{"compound": "TiWNi2Si4", "space_group": "P2/m", "method": "mBEEF", "mean density of states in a window of roughly ±0.2 eV centred on EF [states/eV per atom]": 0.422}
{"compound": "Ti₂HfN₃", "space_group": "P2₁/m, no. 11", "method": "DFT-PBEsol", "cell volume per atom [Å^3/atom]": 10.1}
{"compound": "PdNiMg₄Ge₂", "space_group": "P6̄m2, no. 187", "method": "DFT-PBEsol", "cell volume per atom [Å^3/atom]": 16.9}
{"compound": "Y3AlTe6", "space_group": "R-3", "method": "DFT (r2SCAN)", "cell volume per atom [Å^3/atom]": 32.8}
{"compound": "Y₂O₂Te", "space_group": "I4/mmm, no. 139", "system": "+1% (110) biaxial strain", "method": "EV93", "remark": "doubtful", "electron band mass [m_e]": 1.66}
{"compound": "PuAl2", "space_group": "Fd-3m", "method": "MACE-MPA-0 (machine-learned potential)", "remark": "not the ground state; without LO-TO splitting", "top zone-centre optical mode [cm⁻¹]": 330}
{"compound": "LaCuS3", "space_group": "R-3c", "method": "MACE-MPA-0 (machine-learned potential)", "G_VRH [GPa]": 12.59, "modulus of elasticity (Hill average) [GPa]": 36.08, "elastic constant C11 [GPa]": 114.6, "elastic constant C12 [GPa]": 94.24, "elastic constant C13 [GPa]": 70.12, "elastic constant C33 [GPa]": 119.6}
{"compound": "AlMnSbS", "space_group": "R3m, no. 160", "method": "TASK", "remark": "not the ground state", "largest single-site spin moment (m_max) [μB]": 4.565}
{"compound": "UAu2Si2", "space_group": "P4/nmm", "method": "hybrid DFT (HSE06)", "remark": "not the ground state", "cell volume per atom [Å^3/atom]": 19.1}
{"compound": "Mg2Y3Sn", "space_group": "P-3m1", "system": "+2.4% biaxial strain in the (0001) plane", "method": "DFT (r2SCAN)", "out-of-plane strain normal to (0001) [%]": -0.617}
{"compound": "W", "space_group": "Pm3̄n, no. 223", "system": "+2% strain along the [111] axis, no transverse cell relaxation", "method": "DFT-PBEsol", "remark": "doubtful: the average over energy may be far from the value at the Fermi level itself, and can even change the other way", "mean density of states in a window of roughly ±0.2 eV centred on EF [states/eV per atom]": 0.364}
{"compound": "NiIr₂", "space_group": "P3̄m1, no. 164", "system": "-1.5% (112̄0) biaxial strain", "method": "hybrid DFT (HSE06)", "calculated electronic band gap [eV]": 0.00}
{"compound": "Ag4SrCS", "space_group": "P-6m2", "method": "DFT (r2SCAN)", "mean density of states in a window of roughly ±0.2 eV centred on EF [states/eV per atom]": 0.216}
{"compound": "AgPt₂Fe", "space_group": "P4/mmm, no. 123", "system": "in the unit cell of FePt₂Zn", "method": "N12", "magnetic moment per atom [μB per atom]": 0.86}
{"compound": "CuPt₅", "space_group": "Amm2, no. 38", "method": "MEAM (force field)", "ΘD (elastic) [K]": 250.5}
{"compound": "In₄BP₅", "space_group": "R3m, no. 160", "method": "DFT (r2SCAN)", "mean density of states in a window of roughly ±0.2 eV centred on EF [states/eV per atom]": 0.027}
{"compound": "Sr₆CSeCl₆", "space_group": "P4/mmm, no. 123", "system": "in the unit cell of Sr₆CTeCl₆", "method": "DFT (r2SCAN)", "G_VRH [GPa]": 19.78, "modulus of elasticity (Hill average) [GPa]": 48.11, "elastic constant C11 [GPa]": 65.01, "elastic constant C12 [GPa]": 8.13, "elastic constant C13 [GPa]": 9.24, "elastic constant C33 [GPa]": 71.54}
{"compound": "NiSr₃Sb₂O₉", "space_group": "P3̄m1, no. 164", "method": "PET-OMat-S (machine-learned potential)", "G_VRH [GPa]": 74.15, "modulus of elasticity (Hill average) [GPa]": 187.5, "elastic constant C11 [GPa]": 234.3, "elastic constant C12 [GPa]": 80.75, "elastic constant C13 [GPa]": 79.09, "elastic constant C33 [GPa]": 246.1}
{"compound": "GaRhPu", "space_group": "P6̄2m, no. 189", "method": "SevenNet-0 (machine-learned potential)", "remark": "not the ground state; doubtful: it relaxed to a cell whose proportions differ from the given one's by over 8%", "heat of formation [eV atom⁻¹]": -0.16}
{"compound": "Cu₂Ta", "space_group": "I4/mmm, no. 139", "method": "SG4", "K0 [GPa]": 182}
{"compound": "AgPd₃Sc₂", "space_group": "P4mm, no. 99", "method": "DFT (r2SCAN)", "cell volume per atom [Å^3/atom]": 17.3}
{"compound": "ZnCo₃Mn₅Nb₃", "space_group": "P3m1, no. 156", "system": "under uniaxial strain of +1.5% in the [0001] direction", "method": "DFT-PBEsol", "calculated electronic band gap [eV]": 0.00}
{"compound": "SnPbSeTe", "space_group": "P6₃mc, no. 186", "method": "vdW-DF", "remark": "doubtful: it includes the strain energy of another functional's geometry", "heat of formation [eV atom⁻¹]": -0.28}
{"compound": "Ag9Li", "space_group": "Pmmm", "method": "r2SCAN+SOC", "heat of formation [eV atom⁻¹]": -0.04}
{"compound": "TiZrBa₂O₆", "space_group": "P4/mmm, no. 123", "method": "DFT-PBEsol", "threshold energy for strong absorption (10 per micrometer) [eV]": 3.028, "reflectance (589 nm) [%]": 20.56, "RI at 589 nm": 2.658, "extinction coefficient κ (λ = 589 nm)": 0.043, "RI at 193 nm": 2.199, "extinction coefficient κ (λ = 193 nm)": 1.121}
{"compound": "Cr₂OSBr₂", "space_group": "Pmmn, no. 59", "method": "r2SCAN+rVV10", "maximum distance from Cr to its first-shell neighbors [angstrom]": 2.499}
{"compound": "Hg₂Mg₂Sr", "space_group": "I4/mmm, no. 139", "system": "+0.8% (100) biaxial strain", "method": "DFT (r2SCAN)", "remark": "doubtful: the k-mesh, or the interpolation on it, may be too coarse", "ΔE vs. the undeformed cell [meV per atom]": 0.284, "average in-plane normal stress (+ tensile, − compressive) [GPa]": 0.252}
{"compound": "Ca₂BaNP", "space_group": "P4/mmm, no. 123", "system": "at 6 GPa", "method": "hybrid DFT (HSE06)", "calculated direct gap Eg,dir [eV]": 0.401}
{"compound": "ordered AlP₀.₅As₀.₅", "space_group": "P4̄m2, no. 115", "method": "GW (G₀W₀@PBE)", "calculated electronic band gap [eV]": 2.10}
{"compound": "AgLaCa₂Se₄", "space_group": "Cmmm, no. 65", "method": "hybrid DFT (HSE06)", "remark": "doubtful", "electron band mass [m_e]": 0.52}
{"compound": "Ta2WMoCo8", "space_group": "P3m1", "method": "PBEsol+DMFT", "largest long-lived d-shell local moment in the paramagnetic state [μB]": 0.406, "largest instantaneous d-electron local moment [μB]": 1.791, "quasi-particle mass in units of the bare band mass": 1.454}
{"compound": "NiRh₂Sr₂", "space_group": "Immm, no. 71", "method": "DFT-PBEsol", "heat of formation [eV atom⁻¹]": -0.12}